Simulation summary

Task: estimate the Boltzmann equation in r2SCAN+U result for SrMnTeO6 (P312, no. 149) (remark: without scattering by spins).
Answer: ratio of the best direction's lattice thermal conductivity to the worst's at 300 K by the Boltzmann equation in r2SCAN+U 2.17, lattice thermal conductivity in its worst direction at 300 K by the Boltzmann equation in r2SCAN+U 5.77 W/(m K) and mean lattice thermal conductivity at 300 K by the Boltzmann equation in r2SCAN+U 10.28 W/(m K)

Q: What does Boltzmann equation in r2SCAN+U give for BaTbCuO2(BO3) (P4bm, no. 100) (remark: without scattering by spins)?
A: The ratio of the best direction's lattice thermal conductivity to the worst's at 300 K by the Boltzmann equation in r2SCAN+U is 2.32, the lattice thermal conductivity in its worst direction at 300 K by the Boltzmann equation in r2SCAN+U is 1.86 W/(m K) and the mean lattice thermal conductivity in r2SCAN+U at 300 K is 3.51 W/(m K).

Task: estimate the Boltzmann equation in r2SCAN+U result for MnSiO3 (P21/c, no. 14) (remark: without scattering by spins).
Answer: ratio of the best direction's lattice thermal conductivity to the worst's at 300 K by the Boltzmann equation in r2SCAN+U 2.15, lattice thermal conductivity in r2SCAN+U at 300 K in the worst direction 2.69 W/(m K) and mean lattice thermal conductivity at 300 K by the Boltzmann equation in r2SCAN+U 3.76 W/(m K)

Q: What does Boltzmann equation in r2SCAN+U give for pyrochlore Y2Mn2O7 (remark: without scattering by spins)?
A: The ratio of the best direction's lattice thermal conductivity to the worst's at 300 K by the Boltzmann equation in r2SCAN+U is 1.00, the lattice thermal conductivity in r2SCAN+U at 300 K in the worst direction is 5.82 W/(m K) and the mean lattice thermal conductivity at 300 K by the Boltzmann equation in r2SCAN+U is 5.82 W/(m K).

Q: What does Boltzmann equation in r2SCAN+U give for CrVO4-III (remark: without scattering by spins)?
A: The ratio of the best direction's lattice thermal conductivity to the worst's at 300 K by the Boltzmann equation in r2SCAN+U is 1.11, the lattice thermal conductivity in its worst direction at 300 K by the Boltzmann equation in r2SCAN+U is 26.47 W/(m K) and the mean lattice thermal conductivity in r2SCAN+U at 300 K is 28.27 W/(m K).

Task: estimate the Boltzmann equation in r2SCAN+U result for Cu5O2(AsO4)2 (P-1, no. 2) (remark: without scattering by spins).
Answer: ratio of the best direction's lattice thermal conductivity to the worst's at 300 K by the Boltzmann equation in r2SCAN+U 2.62, lattice thermal conductivity in its worst direction at 300 K by the Boltzmann equation in r2SCAN+U 1.58 W/(m K), mean lattice thermal conductivity at 300 K by the Boltzmann equation in r2SCAN+U 2.85 W/(m K) and mean lattice thermal conductivity in r2SCAN+U at 300 K in grains of 20 nm 1.66 W/(m K)

Q: What does Boltzmann equation in r2SCAN+U give for RaCuCdF7 (P21/c, no. 14) (remark: without scattering by spins)?
A: The ratio of the best direction's lattice thermal conductivity to the worst's at 300 K by the Boltzmann equation in r2SCAN+U is 1.04, the lattice thermal conductivity in its worst direction at 300 K by the Boltzmann equation in r2SCAN+U is 0.80 W/(m K) and the mean lattice thermal conductivity in r2SCAN+U at 300 K is 0.818 W/(m K).

Q: What does Boltzmann equation in r2SCAN+U give for Cu(IO3)2 (P21) (remark: without scattering by spins)?
A: The ratio of the best direction's lattice thermal conductivity to the worst's at 300 K by the Boltzmann equation in r2SCAN+U is 1.84, the lattice thermal conductivity in its worst direction at 300 K by the Boltzmann equation in r2SCAN+U is 1.18 W/(m K) and the mean lattice thermal conductivity in r2SCAN+U at 300 K is 1.60 W/(m K).

Q: What does Boltzmann equation in r2SCAN+U give for O'3-NaNiO2 (remark: without scattering by spins)?
A: The ratio of the best direction's lattice thermal conductivity to the worst's at 300 K by the Boltzmann equation in r2SCAN+U is 3.62, the lattice thermal conductivity in its worst direction at 300 K by the Boltzmann equation in r2SCAN+U is 8.35 W/(m K) and the mean lattice thermal conductivity in r2SCAN+U at 300 K is 17.3 W/(m K).

Q: What does Boltzmann equation in r2SCAN+U give for trirutile V2WO6 (remark: without scattering by spins)?
A: The ratio of the best direction's lattice thermal conductivity to the worst's at 300 K by the Boltzmann equation in r2SCAN+U is 1.41, the lattice thermal conductivity in its worst direction at 300 K by the Boltzmann equation in r2SCAN+U is 8.16 W/(m K) and the mean lattice thermal conductivity in r2SCAN+U at 300 K is 10.4 W/(m K).

Task: estimate the Boltzmann equation in r2SCAN+U result for CaMg30FeO32 (P4/mmm, no. 123) (remark: without scattering by spins).
Answer: ratio of the best direction's lattice thermal conductivity to the worst's at 300 K by the Boltzmann equation in r2SCAN+U 1.07, lattice thermal conductivity in its worst direction at 300 K by the Boltzmann equation in r2SCAN+U 25.84 W/(m K) and mean lattice thermal conductivity in r2SCAN+U at 300 K 26.41 W/(m K)

Q: What does Boltzmann equation in r2SCAN+U give for FeCrTeO6 (P42nm, no. 102) (remark: without scattering by spins)?
A: The ratio of the best direction's lattice thermal conductivity to the worst's at 300 K by the Boltzmann equation in r2SCAN+U is 1.13, the lattice thermal conductivity in its worst direction at 300 K by the Boltzmann equation in r2SCAN+U is 23.76 W/(m K) and the mean lattice thermal conductivity in r2SCAN+U at 300 K is 24.81 W/(m K).

Q: What does Boltzmann equation in r2SCAN+U give for γ-Cu2V2O7 (remark: without scattering by spins)?
A: The ratio of the best direction's lattice thermal conductivity to the worst's at 300 K by the Boltzmann equation in r2SCAN+U is 1.68, the lattice thermal conductivity in its worst direction at 300 K by the Boltzmann equation in r2SCAN+U is 2.19 W/(m K), the mean lattice thermal conductivity at 300 K by the Boltzmann equation in r2SCAN+U is 2.74 W/(m K) and the mean lattice thermal conductivity in r2SCAN+U at 300 K in grains of 50 nm is 2.0 W/(m K).

Q: What does Boltzmann equation in r2SCAN+U give for NaGdCu6O8 (Pm-3, no. 200) (remark: without scattering by spins)?
A: The ratio of the best direction's lattice thermal conductivity to the worst's at 300 K by the Boltzmann equation in r2SCAN+U is 1.00, the lattice thermal conductivity in its worst direction at 300 K by the Boltzmann equation in r2SCAN+U is 12.44 W/(m K) and the mean lattice thermal conductivity in r2SCAN+U at 300 K is 12.44 W/(m K).

Q: What does Boltzmann equation in r2SCAN+U give for Mg2Ni3O5 (Immm, no. 71) (remark: without scattering by spins)?
A: The ratio of the best direction's lattice thermal conductivity to the worst's at 300 K by the Boltzmann equation in r2SCAN+U is 1.38, the lattice thermal conductivity in its worst direction at 300 K by the Boltzmann equation in r2SCAN+U is 23.24 W/(m K) and the mean lattice thermal conductivity at 300 K by the Boltzmann equation in r2SCAN+U is 27.90 W/(m K).

Q: What does Boltzmann equation in r2SCAN+U give for Mg3VO4 (P2/c) (remark: without scattering by spins)?
A: The ratio of the best direction's lattice thermal conductivity to the worst's at 300 K by the Boltzmann equation in r2SCAN+U is 1.34, the lattice thermal conductivity in r2SCAN+U at 300 K in the worst direction is 19.6 W/(m K) and the mean lattice thermal conductivity at 300 K by the Boltzmann equation in r2SCAN+U is 23.22 W/(m K).